First-principles data

Crystal  Space group  Case  Functional  Mean Fermi velocity v_F [×10⁵ m/s]
cubic Ca3Ag8  Im-3m  r2SCAN-relaxed structure  DFT (PBEsol)  5.50
ZrTiAs  I4/mmm  r2SCAN structure  DFT (r2SCAN)  4.57
SrGaSn  P63/mmc  r2SCAN structure  hybrid DFT (HSE06)  5.98
D022 Al3Hf  -  r2SCAN-relaxed structure  hybrid DFT (HSE06)  8.84
hexagonal CaZnSi  P6_3/mmc  r2SCAN-relaxed structure  LAK  4.10
hexagonal Zr3Cu4Ge2  P-62m  r2SCAN-relaxed structure  r²SCAN + SOC  2.94
Zr4Al3  P6/mmm  r2SCAN structure  LAK  5.67
Cr3Si-type Zr3Hg  -  r2SCAN-relaxed structure  DFT (PBEsol)  4.17